crystal & symmetry & case & method & remark & result \\
\hline
Sc$_{2}$Ni$_{2}$Sn & P4/mbm & Ni_Sn–Sn_Ni double antisite, charge: 0 & r2SCAN meta-GGA & - & energy required to interchange two atoms on nearby lattice sites 1.58 eV \\
monoclinic HfO$_{2}$ & - & complex formed by O-site S and Hf-site Mg & r2SCAN meta-GGA & - & E$_{bind}$ for $\mathrm{Mg_{Hf}}$ (q = -2) + $\mathrm{S_{O}}$ (q = +4) → ($\mathrm{Mg_{Hf}}$–$\mathrm{S_{O}}$) (q = +2) (positive means attraction) 4.09 eV; E$_{bind}$ for $\mathrm{Mg_{Hf}}$ (q = -2) + $\mathrm{S_{O}}$ (q = +2) → ($\mathrm{Mg_{Hf}}$–$\mathrm{S_{O}}$) (q = 0) (positive means attraction) 2.00 eV; E$_{bind}$ for $\mathrm{Mg_{Hf}}$ (q = -2) + $\mathrm{S_{O}}$ (q = 0) → ($\mathrm{Mg_{Hf}}$–$\mathrm{S_{O}}$) (q = -2) (positive means attraction) 0.92 eV \\
half-Heusler YNiBi & - & (111)-oriented surface, terminated by Y over Ni, from the bulk band edges & r2SCAN meta-GGA & - & E$_{vac}$ − E$_{CBM}$ 2.73 eV \\
CaAl4S7 & Pmn21 & Tb on Ca's site & r2SCAN with HSE06 band edges & - & zero-phonon energy for hole capture at a centre of charge 0 3.55 eV; lattice relaxation energy for hole capture by the 0 charge state 0.28 eV; average vibrational quantum for hole capture by a center of charge 0 44 meV; lower limit of the Huang-Rhys parameter for hole capture at q = 0 6.3; classical hole capture barrier (q = 0) 9.68 eV; vertical emission energy for radiative hole capture by the 0 state 3.27 eV \\
La2Ni2Zn3Al & Cm & (001) surface, ending in half a plane of Zn over Zn and LaNi & r2SCAN meta-GGA & - & work function 3.91 eV \\
Sr$_{3}$V$_{0.5}$P$_{1.5}$O$_{8}$ & R$\bar{3}$m & randomly mixed alloy & HSE06 hybrid DFT & - & calculated energy band gap 5.47 eV \\
GaN & - & B interstitial migration, 1+ charge state & CCSD(T) embedded in RPA+ & this method missed its lab check & energy barrier for diffusion within the (0 0 1) plane 1.37 eV \\
ordered Mg$_{0.8}$Zn$_{0.2}$Se & R3m & Zn-on-Se antisite defect, 3a site at x = 0, y = 0, z = 0.95, growth conditions giving the lowest defect formation energy & r2SCAN+rVV10 with HSE06 band edges & further charges may be stable & formation energy E$_{f}$ of the defect with charge +2 for a Fermi level at the top of the valence band 0.14 eV; formation energy E$_{f}$ of the defect with charge +1 for a Fermi level at the top of the valence band 2.22 eV; formation energy E$_{f}$ of the defect with charge 0 for a Fermi level at the top of the valence band 4.22 eV; formation energy E$_{f}$ of the defect with charge -1 for a Fermi level at the top of the valence band 7.28 eV; formation energy E$_{f}$ of the defect with charge -2 for a Fermi level at the top of the valence band 11.09 eV \\